{"formula": "TiSnS3Se", "sg": "Pm", "xc": "GLLB-SC", "mean electron mass [m_e]": 1.03}
{"formula": "BiCa8As3O2", "sg": "Amm2", "xc": "EV93", "mean electron mass [m_e]": 0.28}